DFT results

| compound | space group | case | functional | average DOS within approximately ±0.4 eV of the Fermi level [states/eV per atom] | spin polarization near EF [%] | total spin moment ms of the cell [μ_B] | largest single-site spin moment (m_max) [μ_B] |
|---|---|---|---|---|---|---|---|
| hexagonal Mn3Sn | P63/mmc | Zn substituting for Sn, 1 in 6 | HSE06 | 0.498 | -53.82 | 73.84 | 4.202 |